DFT results

Crystal & Symmetry & Theory & Voigt–Reuss–Hill shear modulus [GPa] & Polycrystalline Young's modulus (Hill) [GPa] & C11 [GPa] & C12 [GPa] & C13 [GPa] & C33 [GPa] \\
\hline
TiV$_2$N & #129 & PET-OMat-S (machine-learned potential) & 76.35 & 203.0 & 330.5 & 142.4 & 131.2 & 317.7 \\